DFT results

The reaction La(acac)* + F* + Hacac(g) → La(acac)2* + HF(g) at a top La atom (originally bonded to 9 F) on LaF3(0001) slab (1.33 nm² supercell) was studied in RPBE//r2SCAN+rVV10 (remark: not checked against measurements; a state may be metastable), where its reaction energy of the ligand's uptake equals 1.10 eV.
Within scalar-relativistic r2SCAN, an isolated neutral Fe–Os atom pair (energies in the center-of-mass system, collision at zero impact parameter, lowest state found) (remark: not checked against measurements; lacks spin-orbit coupling, which matters here) is found to have a r_min at 1 eV of 1.654 Å, a r_min at 3 eV of 1.576 Å, a r_min at 10 eV of 1.434 Å, a r_min at 30 eV of 1.264 Å and a r_min at 100 eV of 1.051 Å.
breaking of the Ga–N bond in the GaN model compound Ga(OH)2(H2O)-NHGa(OH)2(H2O) by ethanoic acid under aqueous conditions (3 additional explicit waters, etchant concentration 1 mol/L, via initial coordination of the entering group to the metal) was studied in ωB97M-V/C-PCM//B3LYP-D4 (remark: this method missed its lab check; includes the metal's uptake of water; the metal may hold too few waters; forms with a further bridge, which can be much lower, were left out), where its G_rel of the reactant complex (RC) at 25 °C, with the infinitely separated reactants set to zero equals -3.2 kJ mol⁻¹, its G_rel of the Ga–O bond-forming, H-transfer transition state TS1 (25 °C, zero at separated reactants) equals 12.8 kJ mol⁻¹, its G(intermediate) − G(separated reactants) at 25 °C (bond intact, new non-aqua ligand on the metal) equals -3.9 kJ mol⁻¹, its G_rel(TS2) at 25 °C (Ga–N bond rupture, isolated reactants = 0) equals 26.2 kJ mol⁻¹ and its Gibbs free energy of the product complex relative to the separated reactants at 25 °C equals -36.5 kJ mol⁻¹.
Within vdW-DF2, atomic N adsorbed on Ru(0001), with a quarter layer of O in hcp hollows (2×2) (adsorbate density 0.99 nm^-2) is found to have a shortest adsorbate–surface N–Ru distance of 1.91 Å.
A surface W atom (bonded to 10 W, and to 2 O of the adsorbate; 0.1 Å above the adsorbate-free surface's top heavy atom) beside reacted O2 (split into 2 × O (on W)) on uncovered (110) face of tungsten (0.88 nm⁻² coverage) was studied in PBEsol ΔSCF on r2SCAN+rVV10 geometries (remark: its lab check passed, but had no case like this; other products may be lower), where its W 4f7/2 binding energy (referenced to the Fermi level, calibrated to one measured line) equals 31.61 eV and its W 4f7/2 chemical shift referenced to the substrate's own W 4f7/2 line equals 0.22 eV.
Within HISS, a regular Si-O bond near the interface of amorphous La2O3 on amorphous SiO2 (2.7 Å into the amorphous SiO2 from interface 1, total charge 0, reaction: Si-O + a free H atom → Si• + H-O) (remark: one path at one site in one model; an end point may not be fully relaxed; may include a change elsewhere in the stack; more than one step, with one saddle converged; not checked against measurements) is found to have an activation barrier in the forward direction of 0.08 eV.
Within HSE06 ΔSCF, the mean line of the regular O atoms inside the amorphous SiO2 in a stack of model 2 of the amorphous HfO2/amorphous SiO2 heterostructure (remark: one small model of the interface; includes this model's interface dipole) is found to have an O 1s photoelectron binding energy E_b (from the a-HfO2 valence-band top, scale anchored to one experimental line) of 529.39 eV.
Within PBEsol ΔSCF on r2SCAN+rVV10 geometries, an O atom (bonded to C, and to Al of the surface) of intact adsorbed acetic acid on clean α-Al2O3(0001) (0.73 nm⁻² coverage) (remark: at best metastable, as a reacted form is lower; less sure, as electrons probably drifted into a level that the hole pulls down) is found to have a BE(O 1s) relative to E_vac of the surface prior to adsorption (single-line experimental calibration) of 539.24 eV and an O 1s chemical shift referenced to the substrate's own O 1s line of 3.78 eV.
Within hybrid DFT (HSE06), interstitial N (N_i) in c-In2O3 (charge 0, spin 1/2, about C1 symmetry, nucleus: In with 6 O at 2.07 to 2.30 Å, 2.99 Å from the atom with the most spin) (remark: the isotropic part lacks core polarization) is found to have an A(¹¹⁵In) principal value (smallest in magnitude) of -46.9 MHz, an A(¹¹⁵In) principal value (second largest in magnitude) of -48.9 MHz and a ¹¹⁵In HFC tensor principal value of greatest magnitude of -50.6 MHz.
Within r2SCAN+rVV10, the removal of one surface atom as Al(g) on bare Al(110) following nitrogen adsorption, 8.9 × 10¹⁴ cm⁻² N added (0.90 nm² supercell) (remark: not checked against measurements; a rebuilt layer, which a real surface needn't reach; an upper bound) is found to have a removal energy at the easiest site found, with any ligands taken from the surface of 4.08 eV.
HfCl4 on alpha-cristobalite SiO2(101) bearing 4.9 surface Si-H bonds per nm² (coverage 0.61 × 10¹⁴ cm⁻², molecular state) was studied in CCSD(T)-corrected RPA+rSE//r2SCAN+rVV10 (remark: not checked against measurements), where its adsorbate binding energy E_b (more negative = stronger binding) equals -0.37 eV.
Within r2SCAN+rVV10, rutile-structured TiO2 with B-for-Ti and F-for-O substitutions (1 and 1, respectively, per 8-f.u. supercell) (lowest-energy configuration in the search, zero-stress geometry, symmetry P1, a ≤ b along the parent rutile axes) (remark: not checked against measurements; the cell is polar, so this may be a frozen ferroelectric's response; undoped rutile TiO2 comes out much too soft; includes local shifts around the defects) is found to have a polarization estimated from nominal ionic charges of 28.0 μC/cm².
The removal of one surface atom as SiH(g) on Si(100)-p(2×2) + 3.4 H/nm², adsorbed on the bare buckled-dimer surface (1.18 nm² supercell) was studied in r2SCAN+rVV10 (remark: not checked against measurements; an upper bound), where its removal energy at the easiest site found, with any ligands taken from the surface equals 6.75 eV.
the aqueous cleavage of the Si-Si bond of Si(OH)3-SiH3 (a cluster model of silicon) by F⁻ (3 further explicit waters, etchant at 1 mol/L, associative path) was studied in LC-ωPBE-D3(BJ)/SMD//B3LYP-D4 (remark: this method missed its lab check), where its G_rel of the reactant complex (RC) at 25 °C, with the infinitely separated reactants set to zero equals 16.0 kJ mol⁻¹, its first transition-state free energy referenced to the reactants at infinite separation (silicon–fluorine bond formation, 25 °C) equals 50.2 kJ mol⁻¹, its ΔG(INT1, adduct) at 25 °C relative to separated reactants equals 37.7 kJ mol⁻¹, its ΔG_TS2 (Si-Si breaking, T = 25 °C, relative to the free reactants) equals 71.0 kJ mol⁻¹, its second-intermediate free energy referenced to the free reactants (bond broken, entering group bonded to the centre, 25 °C) equals 44.5 kJ mol⁻¹ and its Gibbs free energy change at 25 °C from the isolated reactants to the third transition state (transfer of hydrogen) equals 43.8 kJ mol⁻¹.
dissociation of adsorbed CH3NC into adsorbed CH2NC and an adsorbed H atom on Si-terminated MnP-type RhSi(011) (axes b < a < c) was studied in optB88-vdW//rev-vdW-DF2 (remark: not checked against measurements), where its Δ_rE for separately adsorbed species equals 0.10 eV.
Within ωB97X-D3(BJ), gaseous GaMe3(NCMe)⁺ (doublet, cation of: (acetonitrile)trimethylgallium) is found to have a minimum Ga–C distance between central atom and ligand of 1.939 Å, a longest centre–ligand distance r_max(Ga–C) of 2.386 Å, a d(Ga–N) of 2.084 Å, a min ∠C-Ga-C of 99 deg, a largest carbon–gallium–carbon bond angle of 145 deg and a min ∠C-Ga-N of 94 deg.
Within LAK on r2SCAN geometries, an O atom (neighbours Zn at 1.91 Å (which has 4 O), In at 2.07 Å (5 O), In at 2.18 Å (6 O); 2.35 Å from the defect) at an O vacancy holding one H (charge +1; as H on metal; the missing O was bonded to 2 In, 1 Ga and 1 Zn; nearest metals In at 2.0 Å, In at 2.2 Å, Zn at 2.5 Å, Ga at 2.8 Å and Zn at 3.6 Å) in a-In–Ga–Zn–O with cation ratio In:Ga:Zn = 5:1:3 (remark: such values missed their lab check; a learned potential made the glass; the structure isn't a minimum in HSE06) is found to have an electric quadrupole coupling constant C_Q of the O-17 nucleus of 2.98 MHz and an electric field gradient asymmetry parameter of 0.89.
the transition state of the gas-phase reaction Hf(CH3O)3Cp + SiH3OH → Hf(OSiH3)(CH3O)2Cp + CH3OH (singlet path; second reactant: a molecular model of a lone silanol, in its smallest model; surface modeled: silica) was studied in ωB97X-D3(BJ), where its absolute value of the imaginary frequency equals 733 1/cm and its q_Hirshfeld (first reactant fragment) equals 0.11 e.
Within ωB97X-D3(BJ), the first-order saddle point on the gas-phase addition pathway from MoOF4 + BH3 to MoH(BH2O)F4 (singlet PES, step 1/2) is found to have an absolute value of the imaginary frequency of 175 1/cm, a r_Mo–B (extra reactant–reactant bond) of 2.83 Å, a Mo–B Mayer BO (additional inter-reactant bond) of 0.14 and a q_Hirshfeld (first reactant fragment) of 0.16 e.
Y,Ga-codoped t-ZrO2 (P42/nmc) with 3.12% Y and 3.12% Ga on the cation sublattice and 1.56% of O sites vacant for charge compensation (relaxed lattice parameters and positions (zero stress), one Zr30YGaO63 SQS, no configurational averaging) was studied in DFT (LDA) (remark: the same calculation in r2SCAN+rVV10 missed its lab check), where its relative energy with respect to the ferroelectric Pca2_1 phase equals -22.1 meV per formula unit.
Interstitial Co (Co_i) in zinc blende AlSb was studied in DD-RSH-CAM, where its r_min(Co–Al), charge state q = +1 equals 2.63 Å and its r_min(Co–Al), charge state q = 0 equals 2.62 Å.
Within CCSD(T)//PBE0-D3(BJ), the gas-phase reaction Rh(CH2CHCHCH2)Cp → Rh(CH2CHCHCH)Cp + H (remark: not checked against measurements) is found to have an enthalpy of reaction at 298 K of 409.2 kJ mol⁻¹.
the reaction Ta(NH2)F3* → Ta(HF)(NH)F2* on N-terminated ε-TaN(10-11) was studied in optB88-vdW//rev-vdW-DF2 (remark: the same calculation in rev-vdW-DF2 missed its lab check), where its activation barrier relative to the adsorbed reactant equals 2.09 eV.
Within DFT (r2SCAN), a Ga atom (bonded to 5 O; 2.96 Å from the defect) at an O vacancy (charge +2; the missing O was bonded to 3 In; nearest metals In at 1.9 Å, In at 2.3 Å, In at 2.3 Å, Ga at 3.0 Å and Ga at 3.5 Å) in amorphous InGaZnO4 (cooled at 3 K/ps) (remark: not checked against measurements; a learned potential made the glass; without the cell's charged background, about 0.2 eV higher per unit of positive charge; with the core hole its sign may differ) is found to have an initial-state Ga 1s core-level binding energy shift relative to the Ga average in the defect-free film of 0.24 eV and a change in the atom's initial-state Ga 1s binding energy on introducing the defect of 0.36 eV.
Within r2SCAN+rVV10, one Mo atom on free-standing monolayer 1H-WS2 with one S vacancy in the upper face (where it lands from below) is found to have an electrons lost by Mo according to Bader charge analysis of 0.86 e, a Hirshfeld-partitioned spin magnetization on Mo of 3.81 μ_B, a total magnetisation of 4 μ_B, a shortest Mo-S distance of 2.43 Å and a shortest Mo-W distance of 2.93 Å.
the gas-phase dissociative electron attachment e⁻ + RhCp(CO)(NMe3) → RhCp(NMe3)⁻ + CO was studied in r2SCAN-D4//ωB97X-D3(BJ) (remark: not checked against measurements; the double hybrid and the other functionals disagree; a ground state's spin is unsure), where its 0 K thermochemical threshold energy equals 2.46 eV.
The reaction SiMe3(NMe2) → SiMe3* + NMe2* (dissociative adsorption) on clean monoclinic WO3(001) (1.08 nm² supercell) was studied in rev-vdW-DF2//r2SCAN+rVV10 (remark: r2SCAN+rVV10 missed its lab check on barriers; a structure isn't fully relaxed; the path was followed in a higher electronic state), where its reverse barrier height E_b,rev equals 1.53 eV.
Within PBE0-D3(BJ)/SMD//B3LYP-D4 with no outer waters, the aqueous conversion of [ZrF(OH)3(H2O)2] (distorted octahedral, singlet) to [ZrF(OH)3(H2O)] (trigonal bipyramidal, singlet) (balanced by liquid water) (remark: not checked against measurements) is found to have a standard ΔG at 25 °C of 8.9 kJ mol⁻¹.
SiH3SiH2* → SiH3* + SiH2* on TiSi(210) (Si-term., b < c < a) was studied in r2SCAN+rVV10//rev-vdW-DF2 (remark: not checked against measurements), where its Δ_rE for separately adsorbed species equals 0.32 eV.
Within scalar-relativistic Hartree-Fock, an isolated pair of neutral As and Kr atoms (lowest electronic state found, relative to the separate atoms) (remark: not checked against measurements) is found to have a pair potential V(r) at r = 0.7 Å of 604.6 eV, a pair potential V(r) at r = 0.8 Å of 360.8 eV, a pair potential V(r) at r = 0.9 Å of 229.3 eV, a pair potential V(r) at r = 1 Å of 152.5 eV, a pair potential V(r) at r = 1.1 Å of 103.9 eV and a pair potential V(r) at r = 1.2 Å of 71.44 eV.
Within RPBE, an O vacancy near the interface of amorphous SiO2 on amorphous InGaZnO4 (2.2 Å into the amorphous InGaZnO4 from interface 2, total charge 0, reaction: the O vacancy + H2 → 2 H on its cations) (remark: one path at one site in one model; an end point may not be fully relaxed; not checked against measurements) is found to have a formation energy of the initial state from the neutral site and gas-phase H2 of 1.01 eV and a saddle-point energy relative to the neutral site and H2 at infinite separation of 2.06 eV.
Within RPBE, an O₂Si≡Si• centre near the SiO2/Si(110) interface (1.4 Å into the amorphous SiO2 from interface 1, total charge 0, reaction: Si• + H2O → Si-OH + H) (remark: one path at one site in one model; the released atom ends up bonded, not free; an end point may not be fully relaxed; the path dips below its start; not checked against measurements) is found to have an E_IS relative to neutral DB + H2O(g) of 0.35 eV.